* NiCp2 adsorbed on α-cristobalite SiO2(101) with 2.4 OSiMe3 and 2.4 OH per nm², coverage 0.61 per nm², intact: HSE06-D3//r2SCAN+rVV10 (remark: not checked against measurements; one of several forms of this termination; at best metastable, as a reacted form is lower in r2SCAN+rVV10) energy of adsorption, negative when adsorption is favorable -0.48 eV
* aniline adsorbed on bare α-Al2O3(0001), coverage 0.73 per nm², intact: r2SCAN+rVV10 energy of adsorption, negative when adsorption is favorable -2.25 eV
* Hf(OMe)4 adsorbed on Si(100)-(2×1), with one OH and one H on each dimer, and every OH on the same side of the row, coverage 0.85 per nm², intact: r2SCAN+rVV10 (remark: not checked against measurements; counts from the monomer, though the vapour can be largely dimers) energy of adsorption, negative when adsorption is favorable -1.29 eV
* SiMe3(NMe2) adsorbed on fluorinated monoclinic HfO2(001), with 7.6 bridging F per nm², coverage 0.95 per nm², intact: rev-vdW-DF2//r2SCAN+rVV10 (remark: not checked against measurements; one of several forms of this termination; the surface is metastable, as it has a lower form) energy of adsorption, negative when adsorption is favorable -1.05 eV